Simulation summary

We ran r2SCAN+rVV10 on t-Hf0.5Zr0.5O2:Ga (P42/nmc) with 6.25% Ga on the cation sublattice and 1.56% charge-compensating V_O on the O sublattice (clamped to the polar phase's (111) plane at -3% biaxial strain, in its own lowest orientation, one quasi-random Hf15Zr15Ga2O63 cell) (remark: the tetragonal cell is distorted, and is tetragonal only on average) and found that its density ρ is 8.012 g cm⁻³ and its effective polar vibrational mode frequency is 268 cm-1. When the monoclinic P21/c phase of HfO2 with 12.5% of its cations replaced by Al, one adjacent cation plane after another along the c axis of the polar phase, and 3.12% of its O atoms removed for charge neutrality (stress-free, Hf28Al4O62 cell) is calculated with r2SCAN+rVV10, the density ρ is 9.377 g cm⁻³ and the effective polar vibrational mode frequency is 339 cm-1.